Simulation summary

Task: estimate the HSE06 result for the (001) surface of Sr4Mn3O10 in Cmce (ending in half a plane of O over SrMnO2, from the bulk band edges).
Answer: VBM depth below vacuum 7.19 eV

Task: estimate the r2SCAN result for diffusion of the Ni_Zn-v_Zn complex in zinc monosulfide in F-43m (zinc-blende, q=-2, unpaired electrons: 2).
Answer: migration barrier for 3D diffusion 1.20 eV and energy of the highest saddle point for an impurity jump 0.90 eV

Q: What does r2SCAN with HSE06 band edges give for the Al_Sn defect in AgSnO5P in C2/c (remark: further charges may be stable)?
A: The unpaired electron count at charge 0 is 1 and the unpaired electron count at charge -1 is 0.00.

Q: What does r2SCAN give for spinel ZnCr2S4 in Fd-3m?
A: The E_f is -1.07 eV atom⁻¹.

Task: estimate the r2SCAN result for Al in dilute solid solution in δ1-molybdenum mononitride (remark: it replaces Mo; with a chemical potential of 0.0 eV for the replaced atom).
Answer: enthalpy of solution from the pure element -0.99 eV

Q: What does HSE06 give for Ga on Ge's site in antifluorite Mg2Ge in Fm-3m?
A: The acceptor ionization energy (0/-1) is 0.02 eV and the trap depth Ec − Et (0/-1) is 0.49 eV.

Task: estimate the HSE06 result for RhNaBr4 in C2/m.
Answer: calculated band gap of the monolayer 2.03 eV

Task: estimate the r2SCAN result for a normal spinel dimagnesium titanate(111) slab in Fd-3m (outermost layer a half-occupied layer of Mg, subsurface 4 O).
Answer: surface energy per unit area 2.15 J/m2